Computed values

Crystal & Space group & Functional & Isotropic Eliashberg T$_{c}$ (r2SCAN) [K] \\
\hline
ThNbSi$_{3}$ & #194 & isotropic Eliashberg theory in r²SCAN & 0.0 \\